DFT results

Task: estimate the PET-OMAD-S (machine-learned potential) result for LaWN2 (space group C2/m).
Answer: volume 14 Å³/atom

Task: estimate the HSE06 result for the GaAl4P2As3(11-20) surface (space group R3m) (film 7.9 angstroms in thickness).
Answer: mean NN distance 2.383 Å, slab thickness d between the centres of the outermost atoms 6.557 Å and separation of the closest pair of atoms 2.317 Å

Task: estimate the BEEF-vdW result for TaSiGe2 (space group P-4m2).
Answer: density of states N(E) averaged over approximately EF ± 0.4 eV 0.760 states/eV per atom

Task: estimate the PBEsol result for Sc2SbBi (space group Pbcm).
Answer: elastic Debye temperature θD 264.8 K

Task: estimate the r2SCAN result for a neutral Ag interstitial in NaAgO (space group Cmme) (simulation box of 24 atoms).
Answer: largest host-atom relaxation distance 0.557 Å

Task: estimate the HSE06 result for a Cd substitutional on Li in LiBeSb (space group Cmc21) (substituted fraction x = 1/8) (remark: doubtful: it includes the strain energy of another functional's geometry).
Answer: substitutional energy 2.7 eV

In the lab, CdS (P63mc) shows an electron affinity of 4.5 eV (n-type).
Task: estimate the PBEsol result for the cadmium(II) sulfide(11-20) surface (space group R3m) (film 6.2 angstroms in thickness).
Answer: conduction band minimum below the vacuum level 4.1 eV

Q: What does r2SCAN+D3(BJ)-ATM give for the SrLaO4(010) surface (space group Cm) (film 6.1 angstroms in thickness)?
A: The calculated energy band gap is 0.0 eV.

Q: What does r2SCAN give for the Rb2CdO2(001) surface (space group Pbcn) (film 6.3 angstroms in thickness)?
A: The E_surf is 0.3 J/m^2.

Q: What does HSE06 give for the MgZrPd2(110) surface (space group Fm-3m) (film 6.9 angstroms in thickness) (remark: doubtful: it includes the strain energy of another functional's geometry)?
A: The E_surf is 1.4 J/m^2.

Q: What does rMS-RPBEl give for MoZr2N3 (space group P21/m)?
A: The volume is 11 Å³/atom.

Q: What does PBEsol give for Sr substituting for Ca (4-fold site) in Ca5Ga3 (space group Fmmm) (1 in 20)?
A: The substitutional energy is 0.2 eV.